Simulation summary

Ba$_5$AgZn$_4$ (space group P4/mmm, #123); HSE06; density of states within about 0.2 eV of the Fermi level 0.803 states/eV per atom; shear modulus (Hill average) 12.92 GPa; Young's modulus (Hill average) 31.97 GPa; elastic constant C11 34.64 GPa; elastic constant C12 12.33 GPa; elastic constant C13 14.15 GPa
MnFeIr$_2$Co$_2$In$_2$ (space group P$\bar{4}$m2, #115), P$\bar{4}$m2 configuration, 100% heteroatomic pairs; PBEsol; volume 14.1 Å³ per atom
CTe$_2$ (carbon ditelluride) (space group Pbcn, #60); r2SCAN+D3(BJ) (remark: doubtful); mean electron mass 0.70 electron masses
Ag$_3$CrH$_6$ (space group C2/m, #12); PBEsol; energy of formation 0.26 eV per atom